Calculated properties

RPBE on rescaled r2SCAN geometries run on cubic molybdenum (Im-3m), cleavage along a (100) plane decorated with H interstitials, 2.52 H per nm² or 1 per 4 primitive cells of the plane, neutral cell, cut between atomic planes 1.58 Å apart (remark: may be of another magnetic state) finished: change in the relaxed work of separation per H atom (its segregation energy from the crystal to the new surface, negative if it embrittles) = -1.36 eV, relative change in the relaxed work of separation (from the pure crystal's) = -9.1 %